Simulation summary

At the r2SCAN level, AgZn2InS4 in I-4 shows a density ρ of 4.57 g cm⁻³, an energy relative to competing phases of 13 meV atom⁻¹ and an E_coh of 3.27 eV per atom.
At the r2SCANh level, cubic Pb8Zr7VO24 in Pm-3m, No. 221 shows an average volume per atom of 14.0 Å³/atom.
According to HSE06, with r2SCAN's spin-orbit correction, monoclinic Be8Ge8BiAs3P12 in C2, No. 5 (light: sun, lifetime: 1, gap: HSE06, bands: semilocal) has a calculated band gap Eg in the photovoltaic cell of 1.05 eV.
According to r2SCAN, cubic Mo53Cu in Pm-3m, No. 221 (NM calculation) has an average volume per atom of 15.6 Å³/atom.
According to r2SCAN, TaNb2Be9 in R-3m has an average volume per atom of 10.4 Å³/atom.
According to r2SCAN+D4, tetragonal Cd5OS4 in I-4m2, No. 119 has a bulk elastic modulus of 69 GPa.
According to rev-vdW-DF2, monoclinic MgSnF4 in C2, No. 5 has a magnetization M of 0.00 μB/atom.
According to r2SCAN+rVV10, orthorhombic HgSnBi2 in Pmmn, No. 59 has an average volume per atom of 29.2 Å³/atom.
At the r2SCAN+rVV10 level, La3Si6N11 in P4bm shows a calculated Eg of 3.44 eV.
At the r2SCAN level, Li2SnN2 in P-3m1 shows a density ρ of 5.34 g cm⁻³, an energy relative to competing phases of -65 meV atom⁻¹ and an E_coh of 3.57 eV per atom.
According to G0W0@r2SCAN, monoclinic Sr2MgTeO6 in C2/m, No. 12 has a calculated G0W0 band gap of 5.60 eV.
According to r2SCAN, ZrNbN2 in P4/mmm has a heat of formation of -1.51 eV per atom.
According to HSE06, TlY3O6 in R-3 has a smallest vertical energy difference, up to 5 eV, between the electron band and the next band near the conduction band edge in HSE06 of 1.38 eV.
At the optB86b-vdW level, trigonal LiZr3Te6 in P-3m1, No. 164 shows a heat of formation of -0.94 eV per atom.
According to HSE06+D3, tetragonal Al2GeS in I-42d, No. 122 has a magnetization M of 0.00 μB/atom.
According to r2SCAN, rhombohedral YAgAl2 in R-3m, No. 166 has a density ρ of 5.34 g cm⁻³, an energy relative to competing phases of 18 meV atom⁻¹, an E_coh of 4.00 eV per atom and an electronic DOS g(EF) of 0.51 per eV per atom.
According to r2SCAN, InGaO2 in R-3m has an average volume per atom of 12.7 Å³/atom.
According to r2SCAN, the (311) surface of Zr2Ru5SiB2 in P4/mbm has an electron work function of 4.35 eV.
According to r2SCAN, Sc6GeS3 in P21/m has a density ρ of 3.67 g cm⁻³, an energy relative to competing phases of 57 meV atom⁻¹, an E_coh of 5.15 eV per atom and an electronic DOS g(EF) of 0.68 per eV per atom.
According to r2SCAN+rVV10, orthorhombic Co3Al2B2 in Cmmm, No. 65 has a bulk elastic modulus of 209 GPa.
At the r2SCAN+rVV10 level, tetragonal CuIn2AsTe2 in I-4m2, No. 119 shows a density ρ of 5.90 g cm⁻³, an energy relative to competing phases of 2 meV atom⁻¹ and an E_coh of 3.25 eV per atom.
At the a hydrogen-like model (on r2SCAN+rVV10's band mass) level, Sn on Sb's site in In7AlSb8 in F-43m (remark: a hydrogen-like estimate) shows an acceptor ionization energy ΔEA from the valence band edge of 0.03 eV and a deepest defect level measured from the nearest band edge of 0.03 eV.
At the the study of a defect (r2SCAN+rVV10, against HSE06's band edges) level, Si on Te's site in Mg3ZnTe4 in P-43m shows a formation energy of the defect with the Fermi level at mid-gap, under growth conditions that favour it of 3.04 eV.
At the r2SCAN level, the (110) surface of VMo4Si3 in I4/mcm (another cut) shows a γ_surf of 2.46 J m-2.